Computed values

At the HSE06 level, Ce substituting for Ti (12-fold site) in Ti5Se4 [I4/m] (1 in 15) shows a D(E) averaged from about 0.4 eV below to about 0.4 eV above E_F of 0.494 states/eV per atom.